{"formula": "V₃O₄F₂", "sg": "Pmn2₁", "xc": "classical Monte Carlo in a field (on HSE06's couplings and r2SCAN+U's moments)", "peak magnitude of ΔS_M per unit volume for μ₀ΔH = 5 T [mJ/(cm³ K)]": 37, "peak magnitude of ΔS_M for μ₀ΔH = 5 T [J/(kg K)]": 8.2}